Calculated properties

formula, space group, functional, electronic density of states near the Fermi level (within about 0.2 eV) [states/eV per atom]
Ti₂CoRuSi₂, #160, DFT (LDA), 0.712